Calculated properties

| compound | symmetry | method | energy of formation [eV per atom] |
|---|---|---|---|
| Hg1 Mg1 N2 Sr1 | I4mm | DFT-HSE06 | -0.1 |
| Li1 Na1 O4 Pd3 | Imm2 | r2SCAN+rVV10 | -1.0 |